{"formula": "monoclinic HgAl2Te4 (mercury aluminum telluride)", "sg": "Pc", "xc": "r2SCAN+rVV10", "theoretical smallest direct gap [eV]": 1.65}
{"formula": "Cs2Ni2Mo3O12", "sg": "P213", "xc": "r2SCAN+U", "E_form [eV per atom]": -1.93}
{"formula": "Sc2BiTe", "sg": "Pbcm", "xc": "the bands' velocities (r2SCAN, with PBEsol's spin-orbit correction)", "r2SCAN plasma energy including any spin-orbit correction [eV]": 2.95}
{"formula": "cubic V-Fe-Co-Be compound VFeCoBe", "sg": "F-43m", "case": "temperature: 300", "xc": "Boltzmann equation in the hybrid HSE06", "κl,avg (HSE06, T = 300 K) [W/(m·K)]": 83.2, "lattice contribution to the thermal conductivity at 300 K, minimized over direction (Boltzmann equation, HSE06 hybrid functional) [W/(m·K)]": 83.17, "max-to-min anisotropy ratio of the phonon thermal conductivity at 300 K from HSE06 BTE calculations": 1.00, "mean relative phonon linewidth at 300 K (BTE, HSE06) [%]": 0.20, "proportion of lattice thermal conductivity due to interband phonon tunnelling at 300 K (Boltzmann transport, HSE06) [%]": 0.00}
{"formula": "trigonal Cu-Zn-Ga compound Cu2Zn3Ga", "sg": "P-3m1", "xc": "DFT-r2SCAN", "ρ_calc [g cm⁻³]": 8.25, "formation energy with respect to competing phases [meV/atom]": 102, "cohesive energy per atom [eV per atom]": 2.52, "DOS at EF [per eV per atom]": 0.21}
{"formula": "tetragonal ZnMnSe2 (zinc manganese selenide)", "sg": "I-42d", "xc": "DFT-HSE06", "theoretical smallest direct gap [eV]": 2.85, "ρ_calc [g cm⁻³]": 4.72, "formation energy with respect to competing phases [meV/atom]": 7, "experiment": "Zn0.5Mn0.5Se (alloy, wurtzite, P63mc): density 4.7869 g/cm³ (X-ray density, X-ray diffraction)"}
{"formula": "(10-1)-oriented monoclinic Sn2SiS4 surface", "sg": "P2_1", "xc": "r2SCAN+rVV10", "ionization potential (IP) [eV]": 5.40}
{"formula": "Au5CdSi", "sg": "P4/mmm", "xc": "DFT-r2SCAN", "K0 [GPa]": 131}
{"formula": "Li2Nb3O6", "sg": "P63/mcm", "case": "spin-orbit: if heavy", "xc": "linear response in r2SCAN", "electron-phonon coupling strength from r²SCAN with any correction for spin-orbit interaction": 0.76}
{"formula": "tetragonal Li-Pd-In compound Li2Pd5In2", "sg": "P4/mmm", "xc": "DFT-r2SCAN", "K0 [GPa]": 110}
{"formula": "triclinic Ba7SrCaSi12O15C6N20", "sg": "P1", "xc": "PBE0", "theoretical smallest direct gap [eV]": 5.68, "theoretical band gap in the presence of spin-orbit coupling [eV]": 5.60, "ρ_calc [g cm⁻³]": 3.53, "formation energy with respect to competing phases [meV/atom]": 26}
{"formula": "Zr2Ga", "sg": "I4/mcm", "xc": "DFT-r2SCAN", "magnetic moment [μ_B/atom]": 0.00}
{"formula": "cubic ordered In0.25Al0.75Sb", "sg": "P-43m", "xc": "DFT-r2SCAN", "ε∞ (r2SCAN)": 11.00}
{"formula": "tetragonal CaPt2AuB (calcium platinum gold boride)", "sg": "P4mm", "xc": "DFT-r2SCAN", "ρ_calc [g cm⁻³]": 13.06, "formation energy with respect to competing phases [meV/atom]": 21, "cohesive energy per atom [eV per atom]": 5.31, "DOS at EF [per eV per atom]": 0.14}
{"formula": "rhombohedral TiSnCl6 (titanium tin chloride)", "sg": "R-3", "xc": "r2SCAN+rVV10", "ρ_calc [g cm⁻³]": 3.16, "formation energy with respect to competing phases [meV/atom]": 40, "cohesive energy per atom [eV per atom]": 3.63}
{"formula": "(210)-oriented monoclinic GaInZnGeAs4 surface", "sg": "Pc", "xc": "DFT-r2SCAN", "surface energy γ [J/m²]": 0.58}
{"formula": "HfZrRuPtSb2", "sg": "Pmm2", "xc": "DFT-r2SCAN", "atomic volume [Å³/atom]": 21.1}
{"formula": "monoclinic Bi2GeSe4", "sg": "Cm", "xc": "r2SCAN+D4, at 0 K, by one route", "Psp [μC/cm²]": 20.9}
{"formula": "orthorhombic Nb2ZrON4", "sg": "Cmc2_1", "xc": "SCAN", "magnetic moment [μ_B/atom]": 0.00}
{"formula": "tetragonal Al2Ga2CsSb3Te2", "sg": "P-4m2", "xc": "r2SCAN+rVV10 with the gap of HSE06, with independent particles", "largest principal refractive index in the long-wavelength limit": 3.01, "single-oscillator energy E0 [eV]": 3.8}
{"formula": "tetragonal Cu2GaAlTe4 (copper gallium aluminum telluride)", "sg": "I-4", "xc": "Boltzmann equation in r2SCAN+rVV10", "coherence fraction κC/(κP + κC) at 300 K from r2SCAN BTE calculations [%]": 0.58, "ratio of maximum to minimum directional lattice thermal conductivity at 300 K from the Boltzmann transport equation with the r2SCAN functional": 1.02, "lattice thermal conductivity along the least conductive direction at 300 K (BTE, r2SCAN) [W/(m·K)]": 12.00, "mean relative spectral width of the phonon modes at 300 K from Boltzmann transport theory at the r²SCAN level [%]": 0.99, "average κ_lat (r2SCAN+vdW, 300 K) [W/(m·K)]": 12.1}
{"formula": "beta-lithium orthotantalate", "xc": "Boltzmann equation in r2SCAN", "coherence fraction κC/(κP + κC) at 300 K from r2SCAN BTE calculations [%]": 22.74, "ratio of maximum to minimum directional lattice thermal conductivity at 300 K from the Boltzmann transport equation with the r2SCAN functional": 1.08, "lattice thermal conductivity along the least conductive direction at 300 K (BTE, r2SCAN) [W/(m·K)]": 2.87, "mode-averaged phonon linewidth normalized by frequency at 300 K with the r2SCAN meta-GGA [%]": 4.3, "κl,avg (300 K, phonon BTE, r2SCAN) [W/(m·K)]": 2.95}
{"formula": "rutile TiO2", "sg": "P42/mnm", "xc": "Meep, on r2SCAN with the gap of HSE06", "metalens zone efficiency at 633 nm [%]": 62}
{"formula": "LiBaBi", "sg": "Pnma", "case": "temperature: 300, mass of: Li, mass: 23.0", "xc": "Boltzmann equation in PET-MAD, on a structure that the potential relaxed and DFT didn't, with Li's mass set to 23", "orientationally averaged κph at T = 300 K from the BTE with a machine-learned force field and an artificial mass for one element [W/(m·K)]": 1.32, "maximum directional κ_lat at T = 300 K from the phonon BTE with an ML potential and an artificial mass for one element [W/(m·K)]": 1.60, "smallest eigenvalue of κ_lat (MLIP, phonon BTE, T = 300 K, one element's mass altered) [W/(m·K)]": 1.09, "κL,max/κL,min at 300 K with the mass of one element altered (MLIP, BTE)": 1.47, "directionally averaged lattice thermal conductivity of the isotopically pure crystal at 300 K from the Boltzmann transport equation using a machine-learned interatomic potential, with a modified mass for one element [W/(m·K)]": 1.32, "average phonon linewidth-to-frequency ratio at 300 K from the Boltzmann transport equation using a machine-learned potential with the mass of one element altered [%]": 2.33}